{"compound": "amorphous SiO2 with 4.1 OH/nm²", "system": "reaction O-H* + Ru(EtCp)2 → O-Ru(EtCp)* + EtCpH (Ru(EtCp)2 = bis(ethylcyclopentadienyl)ruthenium) at a full inhibitor layer of (tert-butyl)(dimethylamino)dimethylsilane (bound by SiMe2(tBu)(NMe2) + H* → SiC6H15* + C2H7N; 2.1 per nm²), 1.45 nm² surface unit cell", "method": "r2SCAN+rVV10", "remark": "an unconfirmed saddle; one patch of a glass that a learned potential made; the slab has a lower form", "reacting H-C distance at the transition state [angstrom]": 1.10, "reacting Ru-O distance at the transition state [angstrom]": 3.03, "reacting O-H distance at the transition state [angstrom]": 2.36, "minimum reacting Ru-C separation at the transition state among 5 [angstrom]": 2.16, "transition-state Ru···C separation, maximum of 5 reacting pairs [angstrom]": 2.47}
{"compound": "amorphous Si3N4 with 4.3 NH2 and 4.3 NH per nm²", "system": "reaction N-H* + Ru(EtCp)2 → N-Ru(EtCp)* + EtCpH (Ru(EtCp)2 = bis(ethylcyclopentadienyl)ruthenium) at a full inhibitor layer of 1,2-ethanedithiol (bound by ethanedithiol + NH2* → C2H5S2* + NH3; 3.4 per nm²), less one molecule per cell,, 1.16 nm² cell", "method": "r2SCAN+rVV10", "remark": "an unconfirmed saddle; one patch of a glass that a learned potential made; the reference layer relaxed to a lower form; the slab has a lower form", "reacting H-C distance at the transition state [angstrom]": 1.40, "reacting Ru-N distance at the transition state [angstrom]": 2.37, "reacting N-H distance at the transition state [angstrom]": 1.33, "minimum reacting Ru-C separation at the transition state among 5 [angstrom]": 2.35, "transition-state Ru···C separation, maximum of 5 reacting pairs [angstrom]": 3.70}
{"compound": "amorphous Al2O3 with 7.2 OH/nm²", "system": "reaction O-H* + ZnEt2 → O-ZnEt* + C2H6 (ZnEt2 = diethylzinc) at a full inhibitor layer of (dimethylamino)trimethylsilane (bound by SiMe3(NMe2) + H* → SiC3H9* + C2H7N; 2.7 per nm²), less one molecule per cell,, 1.11 nm² surface unit cell", "method": "r2SCAN+rVV10", "remark": "one patch of a glass that a learned potential made; the slab has a lower form", "reacting H-C distance at the transition state [angstrom]": 1.48, "reacting Zn-O distance at the transition state [angstrom]": 2.77, "reacting O-H distance at the transition state [angstrom]": 1.24, "reacting Zn-C distance at the transition state [angstrom]": 2.08}
{"compound": "pristine Ru(10-10)", "system": "reaction [C6H5N]H* + Ru(EtCp)2 → [C6H5N]Ru(EtCp)* + EtCpH (Ru(EtCp)2 = bis(ethylcyclopentadienyl)ruthenium) at a full inhibitor layer of aniline (bound by aniline → C6H6N* + ½ H2; 3.3 per nm²), 0.92 nm² surface unit cell", "method": "r2SCAN+rVV10", "remark": "a spectator ligand has slipped on or left its metal; an unconfirmed saddle; r2SCAN+rVV10's magnetism here may be an artefact", "reacting H-C distance at the transition state [angstrom]": 2.17, "reacting Ru-N distance at the transition state [angstrom]": 2.15, "reacting N-H distance at the transition state [angstrom]": 1.58, "minimum reacting Ru-C separation at the transition state among 5 [angstrom]": 2.14, "transition-state Ru···C separation, maximum of 5 reacting pairs [angstrom]": 2.19}
{"compound": "clean (100) surface of TiN", "system": "reaction [C6H5N]H* + AlHMe2 → [C6H5N]AlHMe* + CH4 (AlHMe2 = hydridodimethylaluminium) at a full inhibitor layer of aniline (bound by aniline → C6H6N* + ½ H2; 4.5 per nm²), 1.78 nm² surface unit cell", "method": "r2SCAN+rVV10", "reacting H-C distance at the transition state [angstrom]": 1.46, "reacting Al-N distance at the transition state [angstrom]": 1.92, "reacting N-H distance at the transition state [angstrom]": 1.27, "reacting Al-C distance at the transition state [angstrom]": 2.77}
{"compound": "Si(100)-(2×1), with one NH2 and one H on each dimer, and every NH2 on the same side of the row", "system": "reaction Si-H* + Ru(tmm)(CO)3 → Si-Ru(CO)3(tmm·H)* (Ru(tmm)(CO)3 = tricarbonyl(trimethylenemethane)ruthenium) at a full inhibitor layer of butanethiol (bound by BuSH + NH2* → C4H9S* + NH3; 3.4 per nm²), less one molecule per cell,, 1.18 nm² cell", "method": "r2SCAN+rVV10", "remark": "its electronic state is in doubt", "reacting H-C distance at the transition state [angstrom]": 1.24, "reacting Ru-Si distance at the transition state [angstrom]": 4.80, "reacting Si-H distance at the transition state [angstrom]": 2.06, "reacting Ru-C distance at the transition state [angstrom]": 2.91}
{"compound": "bare Cu(111)", "system": "reaction [C2H4S2]H* + Ru(EtCp)2 → [C2H4S2]Ru(EtCp)* + EtCpH (Ru(EtCp)2 = bis(ethylcyclopentadienyl)ruthenium) at a full inhibitor layer of 1,2-ethanedithiol (bound by ethanedithiol → C2H5S2* + ½ H2; 6.1 per nm²), less one molecule per cell,, 1.48 nm² cell", "method": "r2SCAN+rVV10", "remark": "an unconfirmed saddle; the reference layer relaxed to a lower form", "reacting H-C distance at the transition state [angstrom]": 4.27, "reacting Ru-S distance at the transition state [angstrom]": 2.62, "reacting S-H distance at the transition state [angstrom]": 1.35, "minimum reacting Ru-C separation at the transition state among 5 [angstrom]": 2.14, "transition-state Ru···C separation, maximum of 5 reacting pairs [angstrom]": 2.87}
{"compound": "amorphous HfO2 with 6.7 OH/nm²", "system": "reaction O-H* + GaMe3 → O-GaMe2* + CH4 (GaMe3 = trimethylgallium) at a full inhibitor layer of butanethiol (bound by BuSH + OH* → C4H9S* + H2O; 3.3 per nm²), less one molecule per cell,, 1.19 nm² surface unit cell", "method": "r2SCAN+rVV10", "remark": "one patch of a glass that a learned potential made", "reacting H-C distance at the transition state [angstrom]": 1.36, "reacting Ga-O distance at the transition state [angstrom]": 1.96, "reacting O-H distance at the transition state [angstrom]": 1.32, "reacting Ga-C distance at the transition state [angstrom]": 2.18}